First-principles data

## a Si dangling bond (backed by three O) near the interface of SiO2 on Si(001), 3.1 Å into the amorphous SiO2 from interface 1
HISS results
remark: one site in one model; the same calculation in HSE06 missed its lab check
effective correlation energy U (charge 0): 1.47 eV